Calculated properties

Ge3Sn3N8 (P-6) by GGA-PBEsol → mean atomic volume 14.2 Å3/atom